Computed values

- orthorhombic Mn2B [Fddd]: the RPA on a reaction (on r²SCAN's orbitals, with some energies from r²SCAN) (remark: from its rivals) RPA energy released on N2 uptake 3.19 eV per molecule